Calculated properties

A S atom occupying a N lattice site in Zr2CN (Pmmm, orthorhombic) (under +3% of biaxial strain in the (100) plane ({110} on the underlying cubic axes), 1 in 8) was studied in LDA (remark: doubtful: it includes the strain energy of another functional's geometry), where its substitution energy equals 1.21 eV. Zn substituting for Na (11-fold site) in hexagonal Na3Sb (P63/mmc) (1 in 18) was studied in PBEsol, where its substitution energy equals 1.39 eV.